Simulation summary

Within DFT-r2SCAN, an O atom (bonded to 1 In and 2 Ga; 3.48 Å from the defect) at an O vacancy holding one H (charge -1; as H on metal; the missing O was bonded to 3 Ga; nearest metals Ga at 1.9 Å, Ga at 2.0 Å, Ga at 2.6 Å, Ga at 3.2 Å and Ga at 3.4 Å) in amorphous In-Ga oxide (In:Ga = 1:5) (remark: such values missed their lab check; a learned potential made the glass; metals trap two of the electrons, and in HSE06 such forms are almost never as stable as charge +1) is found to have an oxygen-17 quadrupolar coupling C_Q of 5.49 MHz and a ηQ of 0.58. Within LAK on r2SCAN geometries, an O atom (bonded to 3 In and 1 Ga at 1.84 to 2.32 Å) (the higher in coupling of 2 such) in amorphous 10:1:1 indium-gallium-zinc oxide (defect-free, melt-quenched sample 1) (remark: such values missed their lab check; a learned potential made the glass) is found to have an oxygen-17 quadrupolar coupling C_Q of -1.77 MHz. Within LAK on r2SCAN geometries, an O atom (bonded to 1 In, 1 Ga and 1 Zn; 3.46 Å from the defect) at an O vacancy (charge +2; the missing O was bonded to 1 In, 2 Ga and 1 Zn; nearest metals Ga at 2.1 Å, Ga at 2.2 Å, In at 2.5 Å, Zn at 2.8 Å and Ga at 3.7 Å) in low-density a-InGaZnO₄ (ρ = 5.53 g/cm³) (remark: such values missed their lab check; a learned potential made the glass) is found to have an oxygen-17 quadrupolar coupling C_Q of 4.47 MHz. An O atom (bonded to 2 In and 2 Zn at 2.04 to 2.26 Å) in amorphous indium zinc oxide with an atomic In:Zn ratio of 1:2 (defect-free, melt-quenched sample 2) was studied in r2SCAN with semicore states (remark: such values missed their lab check; a learned potential made the glass), where its oxygen-17 quadrupolar coupling C_Q equals -2.19 MHz. Within HSE06 on r2SCAN geometries, an O atom (bonded to 2 In and 1 Zn; 3.11 Å from the defect) at an O vacancy holding one H (charge -1; as H on metal; the missing O was bonded to 1 In, 1 Ga and 2 Zn; nearest metals Zn at 2.0 Å, In at 2.1 Å, Zn at 2.3 Å, Ga at 2.4 Å and Zn at 2.9 Å) in amorphous In-Ga-Zn oxide (In:Ga:Zn = 5:1:6) (remark: such values missed their lab check; a learned potential made the glass; it may ionize in a larger cell; metals trap two of the electrons, and in HSE06 such forms are almost never as stable as charge +1) is found to have an oxygen-17 quadrupolar coupling C_Q of 4.31 MHz. An O atom (bonded to 1 In, 1 Ga and 1 Zn; 3.04 Å from the defect) at an O vacancy holding one H (charge +1; as H on metal; the missing O was bonded to 2 In, 1 Ga and 1 Zn; nearest metals Zn at 1.9 Å, In at 2.2 Å, Ga at 2.4 Å, In at 2.6 Å and Zn at 3.1 Å) in amorphous In-Ga-Zn oxide (In:Ga:Zn = 2:1:2) was studied in HSE06 on r2SCAN geometries (remark: such values missed their lab check; a learned potential made the glass; the sign means little, as η is near 1), where its oxygen-17 quadrupolar coupling C_Q equals 4.35 MHz. Within DFT-r2SCAN, an O atom (bonded to 1 In and 3 Zn; 3.62 Å from the defect) at interstitial H (charge -1; as a hydroxyl; nearest metals Ga at 2.5 Å, Zn at 2.7 Å, In at 2.8 Å, Ga at 3.4 Å and Zn at 3.6 Å) in amorphous 1:1:4 indium-gallium-zinc oxide (remark: such values missed their lab check; a learned potential made the glass; metals trap two of the electrons, and in HSE06 such forms are almost never as stable as charge +1; includes a lasting rearrangement of the glass) is found to have an oxygen-17 quadrupolar coupling C_Q of 2.35 MHz and a ηQ of 0.61. Within DFT-r2SCAN, an O atom (bonded to 3 In; to 3 In and 1 Ga without the defect; 3.97 Å from the defect) at interstitial H (charge -1; as H on metal; nearest metals In at 1.9 Å, Ga at 2.4 Å, In at 2.6 Å, Ga at 2.9 Å and In at 3.0 Å) in amorphous indium gallium oxide with an atomic In:Ga ratio of 2:1 (remark: such values missed their lab check; a learned potential made the glass; usually not the lowest form at this charge) is found to have an oxygen-17 quadrupolar coupling C_Q of 1.83 MHz and a ηQ of 0.43. Within HSE06 on r2SCAN geometries, an O atom (bonded to 4 In; 3.05 Å from the defect) at an O vacancy holding two H (charge 0; as two H on metals; the missing O was bonded to 4 In; nearest metals In at 2.0 Å, In at 2.2 Å, In at 2.3 Å, In at 2.6 Å and In at 3.7 Å) in amorphous In2O3 (remark: such values missed their lab check; a learned potential made the glass) is found to have an oxygen-17 quadrupolar coupling C_Q of -2.16 MHz. Within DFT-r2SCAN, an O atom (bonded to 1 In and 3 Zn; 2.49 Å from the defect) at interstitial H (charge -1; as H on metal; nearest metals Zn at 1.7 Å, In at 1.9 Å, Zn at 2.3 Å, In at 2.7 Å and In at 3.3 Å) in amorphous 3:1:1 indium-gallium-zinc oxide (remark: such values missed their lab check; a learned potential made the glass; usually not the lowest form at this charge; includes a lasting rearrangement of the glass) is found to have an oxygen-17 quadrupolar coupling C_Q of -1.60 MHz and a ηQ of 0.49. Within LAK on r2SCAN geometries, an O atom (bonded to 1 In and 2 Ga; 3.31 Å from the defect) at interstitial H (charge -1; as a hydroxyl; nearest metals Ga at 2.5 Å, Ga at 2.7 Å, In at 2.8 Å, In at 3.0 Å and Ga at 3.2 Å) in amorphous 2:3:1 indium-gallium-zinc oxide (remark: such values missed their lab check; a learned potential made the glass; it may ionize in a larger cell; metals trap two of the electrons, and in HSE06 such forms are almost never as stable as charge +1) is found to have an oxygen-17 quadrupolar coupling C_Q of 5.48 MHz. An O atom (bonded to 1 Ga and 2 Zn; 2.82 Å from the defect) at interstitial H (charge +1; as a hydroxyl; nearest metals Zn at 2.5 Å, Zn at 2.7 Å, Zn at 2.8 Å, Ga at 2.8 Å and Ga at 3.1 Å) in amorphous Ga-Zn oxide (Ga:Zn = 1:2) was studied in HSE06 on r2SCAN geometries (remark: such values missed their lab check; a learned potential made the glass; includes a lasting rearrangement of the glass), where its oxygen-17 quadrupolar coupling C_Q equals 5.30 MHz.